Calculations on ZrTaAlC (P-3m1) with PET-OMat-S (machine-learned potential) yield a volume of 16 Å³/atom. Calculations on Au2Ni2Mn2Ge7 (C2/m) with PBE yield a formation energy from the elements of -0.1 eV/atom. With LDA, we obtain for Ti2TaC3 (P-3m1) an electronic density of states near the Fermi level (within about 0.2 eV) of 0.261 states/eV per atom. Calculations on GaIn3N4 (Pm) ([010]–[100] shear strain: +1.2%) with LDA yield a strain energy per atom of 0.359 meV atom⁻¹ and a τ_shear of 0.676 GPa. With r2SCAN, we obtain for SnEuN2 (P3m1) (+1.6% (0001) biaxial strain) a mean Fermi speed of 1.573 10⁵ m/s and a maximum local spin moment of 6.250 μB. With r2SCAN+rVV10, we obtain for In2TeSe (R3m) (P = 2 GPa) a volume of 31 Å³/atom. Calculations on CuZn2 (Fd-3m) with LDA yield an electronic density of states near the Fermi level (within about 0.2 eV) of 0.219 states/eV per atom. Calculations on Nb2MnCdO7 (Ima2) with PBE+U yield a formation energy from the elements of -2.5 eV/atom.